DFT results

Ti3Pt2PdZn2Al [No. 38], (0 1 0) facet, 12.8-Å-thick slab
functional: HISS
calculated E_gap: 0.00 eV

LiO3 [No. 44], (0 1 0) facet, 12.4-Å-thick slab
functional: HISS
remark: doubtful: it includes the strain energy of another functional's geometry
specific surface energy: 0.46 J/m2

Sc3Se2S [No. 71], (0 0 1) facet, 5.7-Å-thick slab
functional: r2SCAN+SOC
density of states within about 0.2 eV of the Fermi energy: 0.518 states/eV per atom

In5GaAlP7 [No. 160], neutral point defect Al_{P} (site 3 of 7), 42-atom supercell
functional: HSE06
remark: doubtful
total spin magnetic moment of the cell: 0.500 μB
largest local spin magnetic moment μ_spin: 0.044 μB

ScPd4Au5 [No. 2], (0 0 1) facet, 18.2-Å-thick slab
functional: r2SCAN+SOC
work function Φ: 4.88 eV

Ti6CrGa5 [No. 71], (0 0 1) facet, 6.0-Å-thick slab
functional: LDA
calculated E_gap: 0.00 eV

Pb5CdS3Se3 [No. 25], neutral point defect Li_{i}, 24-atom cell, μi = μi(pure element)
functional: PBEsol
E_form: -0.29 eV

Ta8Ni [I4/mmm]
functional: optPBE-vdW
density of states within about 0.2 eV of the Fermi energy: 0.880 states/eV per atom

Nb2PdSi2 [P4/mbm], (100) surface, 19.1 Å film
functional: WC
calculated E_gap: 0.00 eV

In2SnO5 [No. 63], point defect Pb_{In}, on 1 of 8 sublattice sites
functional: PBEsol
energy of substitution: 2.11 eV

InGaS2 [No. 11]
functional: HSE06
calculated E_gap: 1.55 eV

SrAg2Al2 [P4/nmm]
functional: PBEsol
remark: without LO-TO splitting
top zone-centre optical mode: 263 cm^-1

Sn3GeS4Se4, neutral Se vacancy (site 1 of 4) in a sheet, 36-atom cell, from the pure elements
functional: vdW-DF-C09
remark: doubtful: it includes the strain energy of another functional's geometry
E_form: 1.09 eV

Nb2Se3Te [P-6m2], neutral Te-on-Se antisite (site 1 of 3), 36-atom cell
functional: vdW-DF-cx
density of states within about 0.4 eV of the Fermi energy: 0.812 states/eV per atom

Rb2NaMnO4 [No. 11], point defect Tc_{Mn}, on 1 of 4 sublattice sites
functional: r2SCAN+rVV10
remark: doubtful: the cell isn't fully relaxed
total spin magnetic moment of the cell: 4 μB
largest local spin magnetic moment μ_spin: 1.543 μB

HfZrCS [No. 186], point defect Cl_{S}, on 1 of 8 sublattice sites
functional: PBEsol
density of states within about 0.4 eV of the Fermi energy: 0.246 states/eV per atom

In5As2Sb3 [No. 8], neutral point defect In_{Sb} (site 1 of 2), 30-atom cell, μi = μi(pure element)
functional: MACE-MPA-0 (machine-learned potential)
E_form: 0.87 eV

Sr6SiGeN6 [No. 146]
functional: r²SCAN
ΔHf: -0.96 eV/atom

Ca2RhAgN [No. 123], neutral point defect Ag_{Rh}, 30-atom cell, μi = μi(pure element)
functional: r²SCAN
E_form: 1.92 eV

Zr2ZnSi [No. 38]
functional: r2SCAN+D3(BJ)
density of states within about 0.2 eV of the Fermi energy: 0.554 states/eV per atom
Fermi velocity averaged over the Fermi surface: 4.181 10⁵ m/s

SnGe7Te4 [Cm]
functional: rVV10
ΔHf: 0.02 eV/atom

Mn2ZnGa [No. 225]
functional: r2SCAN+rVV10
atomic volume: 14.0 Å³/atom

Rh2B [No. 58]
functional: HSE06
density of states within about 0.2 eV of the Fermi energy: 0.544 states/eV per atom

Ru2Co2NiAl5 [No. 38], (0 1 0) facet, 6.1-Å-thick slab
functional: r²SCAN
work function Φ: 4.81 eV

ScCuZrSe4 [No. 74], point defect Hf_{Sc}, on 1 of 4 sublattice sites
functional: r2SCAN+D3(BJ)-ATM
energy of substitution: 0.92 eV

Pd7GaAs2 [I4/mmm], Pb substituting for Ga, 1 in 5
functional: r2SCAN+rVV10
energy of substitution: 0.84 eV

LaPd4Sn2 [No. 140], (1 0 1) facet, 14.6-Å-thick slab
functional: HISS
density of states within about 0.2 eV of the Fermi energy: 0.406 states/eV per atom

ScNiAl [No. 157], neutral point defect Va_{Sc}, 27-atom supercell
functional: r²SCAN
density of states within about 0.4 eV of the Fermi energy: 0.651 states/eV per atom

ilmenite NiTiO3 [No. 148], point defect Pb_{Ti}, on 1 of 8 sublattice sites
functional: r2SCAN+rVV10
remark: not the ground state
total spin magnetic moment of the cell: 16 μB
largest local spin magnetic moment μ_spin: 1.655 μB

LaZrAs [No. 129]
functional: r²SCAN
lattice parameter a: 4.238 Å
c lattice constant: 8.316 Å

TaW5 [No. 12], (1 1 0) facet, 6.0-Å-thick slab
functional: r2SCAN+SOC
density of states within about 0.2 eV of the Fermi energy: 0.737 states/eV per atom

In5AlP4As2 [No. 6], neutral point defect Al_{P} (site 4 of 4), 24-atom supercell
functional: PBEsol
calculated highest occupied to lowest unoccupied eigenvalue gap: 0.000 eV